DFT results

r2SCAN run on CsCl-type CoTi, (110) face, 8.4 Å film (remark: doubtful) finished: net magnetic moment = 0.2 μB per atom
PBEsol run on Mn2Si2Sm (I4/mmm, No. 139), molybdenum at the manganese position (MoMn), under -3% of biaxial strain in the (001) plane (on the ordered crystal's own axes), 10% Mo finished: net spin moment of the cell = 42.2 μB, largest spin moment on one atom = 5.348 μB
AM05 run on Bi3Hf6SbW6 (R3, No. 146) (remark: doubtful: it includes the strain energy of another functional's geometry) finished: energy of mixing from Hf3W3Sb2 and Hf3W3Bi2 in the R32 structure = 0.126 meV/atom
r2SCAN run on LiCaN (Pnma), (010) surface, 7.3 Å film finished: mean distance to the nearest neighbour = 2.065 Å, distance between the film's outermost nuclei = 5.509 Å, shortest distance between two atoms = 1.900 Å
r2SCAN run on A15 Nb3Pb (remark: doubtful) finished: density of states within about 0.4 eV of the Fermi level = 0.960 states/eV per atom
PBE run on InP (indium monophosphide), film, in (110) orientation,, about 13 Å thick, with N for the outermost P finished: electron affinity = 4.6 eV
r2SCAN run on Cr3LiO8 (Pnnm, No. 58) (remark: not the ground state) finished: lattice constant a = 6.223 Å, lattice constant b = 8.204 Å, lattice constant c = 5.447 Å
r2SCAN run on Ge3PbSe4, isolated sheet finished: mean electron effective mass = 0.54 electron masses
r2SCAN run on CN7Si6 (Pm, No. 6), far pair (remark: doubtful: it includes the strain energy of another functional's geometry) finished: interaction energy of the pair (negative for attraction) = -0.066 eV
HSE06@PBE run on InGaAlP3 (P3m1), (11-20) surface, 6.0 Å film finished: electron affinity = 4.6 eV
PBE run on Cd2S2SeZn (Imm2, No. 44), (010) face, 8.3 Å film finished: electron affinity = 4.3 eV
HSE06@PBE run on tetragonal hafnium(IV) oxide, (100) face, 5.3 Å film finished: ionization potential = 5.9 eV